DFT results

With optB86b-vdW, we obtain for In substituting for Cd (site 6 of 6) in CdS (Cm) (1 in 18) (remark: doubtful: it includes the strain energy of another functional's geometry) a substitutional energy of 0.71 eV. Calculations on Sc2N (R-3m) with r²SCAN yield an a of 3.222 angstrom, a c-axis length of 32.20 angstrom, a ρ of 3.578 g cm⁻³, an average nearest-neighbor distance of 2.225 angstrom and a shortest nearest-neighbor distance of 2.223 angstrom. Calculations on the point defect Pd_i^{0} in HfPdSi (Pnma, No. 62) (24-atom supercell, referenced to the pure elements) with r2SCAN+D3(BJ)-ATM yield a defect formation energy of 4.51 eV. With PBEsol, we obtain for the point defect Va_N^{0} (site 1 of 2) in Hf3NbMo2N6 (R3, No. 146) (supercell of 48 atoms) an average DOS within approximately ±0.4 eV of the Fermi level of 0.314 states/eV per atom. Calculations on LaRu (P63/mmc, No. 194) with PBEsol yield a computed band gap Eg of 0.00 eV. With HSE06, we obtain for LaAlWO6 (P312, No. 149) a computed band gap Eg of 4.66 eV. With r²SCAN, we obtain for the (010) surface of RuIrCo3 (Imm2) (7.1 Å film) a magnetic moment of 1.40 μB/atom. Calculations on a ScHfP2(110) slab (I41/amd, No. 141) (thickness t = 5.5 Å) with r2SCAN+SOC yield an average DOS within approximately ±0.2 eV of the Fermi level of 0.407 states/eV per atom. With HSEsol, we obtain for AgAu2InSb2 (P-4m2, No. 115) an average DOS within approximately ±0.4 eV of the Fermi level of 0.307 states/eV per atom. Calculations on an ordered YAs0.5Sb0.5(11-20) slab (P63/mmc, No. 194) (thickness t = 10.4 Å) with PBEsol yield a surface formation energy of 1.24 J/m^2. With HSE06, we obtain for a WTi2SiC4(11-20) slab (P3m1, No. 156) (thickness t = 6.5 Å) a computed band gap Eg of 0.63 eV. Calculations on La2Pt3PdSn2 (P3m1, No. 156) with rMS-RPBEl (remark: doubtful: it includes the strain energy of another functional's geometry) yield a formation energy of -0.96 eV atom⁻¹. Calculations on the (110) surface of CsRb4Br5 (I4/mmm) (13.9 Å film) with optB88-vdW (remark: doubtful: it includes the strain energy of another functional's geometry) yield a surface formation energy of 0.18 J/m^2. With r²SCAN, we obtain for a neutral Ag vacancy (site 3 of 3) in Ag5Al3 (C2/m) (24-atom cell) an avg. 1NN radial relaxation around the defect (+ outward, − inward) of -0.043 angstrom and a largest displacement magnitude among host-lattice atoms of 0.097 angstrom. Calculations on S substituting for Se (site 3 of 4) in AsSe2 (C2/m) (1 in 24) with r2SCAN+D3(BJ)-ATM yield a computed widest band gap in the vicinity of the Fermi level of 0.768 eV and a computed highest occupied to lowest unoccupied eigenvalue gap of 0.768 eV. With HSE06, we obtain for ordered PtGe0.5Sn0.5 (Pmmn, No. 59) a computed band gap Eg of 0.00 eV. Calculations on the point defect Au_Pd (next to 2 Mg and 10 Pd) in MgPd5 (R32, No. 155) (site fraction 1/20) with LDA (remark: doubtful: it includes the strain energy of another functional's geometry) yield a substitutional energy of -0.20 eV. With PET-OMAD-S+D3(BJ) (machine-learned potential), we obtain for SiBiTe3 (R-3, No. 148) a lowest Γ-point phonon frequency excluding acoustic modes (imaginary reported as negative) of 35.38 1/cm. Calculations on a FeGaGe(010) slab (Fddd, No. 70) (thickness t = 6.4 Å) with PBEsol yield a surface formation energy of 1.49 J/m^2. With PBEsol, we obtain for an IrCo8(001) slab (I4/mmm, No. 139) (thickness t = 5.3 Å) a workfunction of 4.95 eV. Calculations on InAl4GaSe5S (Cm, No. 8) with mBJ (remark: doubtful) yield an average electron effective mass of 0.49 m_e. Calculations on Ba3FeSn2O9 (P-3m1, No. 164) with MACE-MPA-0 (machine-learned potential) yield a Hill-averaged shear modulus GH of 65.42 GPa, a Young's modulus (Voigt–Reuss–Hill average) of 166.3 GPa, a c11 of 210.5 GPa, a c12 of 77.92 GPa, a c13 of 74.45 GPa and a c33 of 216.3 GPa. With HSE06, we obtain for a VRh2Ga(100) slab (I4/mmm, No. 139) (thickness t = 5.9 Å) a computed band gap Eg of 0.00 eV. With r²SCAN, we obtain for the point defect Va_O^{0} in Zr4C2NO (R-3m, No. 166) (supercell of 32 atoms) an avg. 1NN radial relaxation around the defect (+ outward, − inward) of 0.000 angstrom and a largest displacement magnitude among host-lattice atoms of 0.036 angstrom. Calculations on a Ti2Sn(001) slab (I4/mmm, No. 139) (thickness t = 4.5 Å) with r²SCAN yield a surface formation energy of 2.51 J/m^2. Calculations on a neutral Co-on-Y antisite in YMnCo4 (F-43m) (24-atom cell) with r²SCAN yield an average DOS within approximately ±0.4 eV of the Fermi level of 0.768 states/eV per atom, a spin polarization ratio near the Fermi energy of -64.75 % and a largest on-site spin moment of 3.913 μB. With HSE06, we obtain for ZrIr2Cu (P4/mmm, No. 123) a formation energy of -0.62 eV atom⁻¹. With r2SCAN+D3(BJ), we obtain for BaPt2As (Fddd, No. 70) a V/N of 27.4 Å^3/atom. With BEEF-vdW, we obtain for the point defect Ni_Cu in L12 AuCu3 (site fraction 1/24) an average DOS within approximately ±0.4 eV of the Fermi level of 0.324 states/eV per atom. Calculations on In3Al3N4As2 (Cm) with BEEF-vdW yield an average DOS within approximately ±0.4 eV of the Fermi level of 0.086 states/eV per atom. With PBEsol, we obtain for a RuSn2(100) slab (I4/mcm, No. 140) (thickness t = 15.9 Å) an average DOS within approximately ±0.2 eV of the Fermi level of 0.730 states/eV per atom. With r2SCAN+rVV10, we obtain for CrIr4 (I4/m, No. 87) an average DOS within approximately ±0.2 eV of the Fermi level of 0.904 states/eV per atom.